At the B3LYP-D4/C-PCM level, the second TS in the aqueous Al-Sb bond-breaking reaction between HCl and the AlCl2(H2O)-SbH2 cluster model of AlSb (3 further explicit waters, etchant at 1 mol/L, its parts already together, direct path with no adduct; at this point: Al-Cl forms and Al-Sb breaks) shows a Al-Sb distance (bond to the leaving group) of 2.804 Å, a magnitude of the imaginary frequency of 53 cm-1, a Al-Cl distance (forming bond) of 3.443 Å and an angle between the forming bond and the bond to the leaving group of 65 degrees. According to B3LYP-D4/C-PCM, the 2nd TS for Al-Sb cleavage with OH⁻(aq) as the etching species and the AlCl2(H2O)-SbH2 cluster standing in for AlSb (3 further explicit waters, etchant at 1 mol/L, hydrolysis; at this point: H transfer) has a Al-Sb distance (bond to the leaving group) of 4.449 Å and a magnitude of the imaginary frequency of 1282 cm-1.